Simulation summary

## ZrWRe [Imma]
anisotropic Eliashberg theory in PBEsol results
superconducting temperature by anisotropic Eliashberg theory: 0.9 K

## Na2PdS2 [C2/m]
r2SCAN+rVV10 results
computed band gap: 0.92 eV

## CdAu2O4 [I41/a]
r2SCAN meta-GGA results
lowest optical vibration at Γ: 71 cm⁻¹
highest vibration at Γ, without the longitudinal shift: 630 cm⁻¹

## Pt2AgB [P-6m2]
r2SCAN meta-GGA results
net moment: 0.00 μB/atom

## Na3ReO2N2 [Fmm2]
an optimally tuned hybrid (PBE-based, with a spin-orbit correction) results
computed excess of the least direct gap over the band gap, by the optimally tuned hybrid: 0.00 eV

## CsBrCl4 [P-1]
HSE06 hybrid DFT results
computed least direct gap: 3.85 eV

## RbHTe [Pmc21]
r2SCAN+rVV10 results
volume: 29.3 Å³/atom

## PbSnS2 [P21]
HSE06 hybrid DFT results
computed band gap: 1.18 eV
observed: PbSnS2 (Pnma): optical gap 1.05 eV